Simulation summary

| Formula | Symmetry | Case | Theory | Remark | Result |
|---|---|---|---|---|---|
| CuSr2O2ClI | I4mm, #107 | neutral Cu_Sr (site 2 of 2), 35-atom cell, from the pure elements | DFT-HSE06 | doubtful: it includes the strain energy of another functional's geometry | defect formation energy 6.86 eV |
| Ti3Al | Pmmn | (100) surface, 9.2 Å film | DFT (LDA) | - | work function 4.56 eV |
| AuAl7 | Fm-3m | Zn substituting for Al (next to 12 Al), 1 in 56 | DFT-PBEsol | doubtful | density of states within about 0.4 eV of the Fermi level 0.387 states/eV per atom |
| AcHO2 | P21, #4 | Sc_Ac, 1 in 8 | DFT-HSE06 | - | theoretical widest gap near the Fermi level 4.989 eV; theoretical gap between filled and empty levels 4.989 eV |